Calculated properties

LDA+U, by the generalised Bloch theorem run on HfMnN₂ (space group P3m1, #156) finished: spin-spiral period from the generalized Bloch theorem = 5.0 Å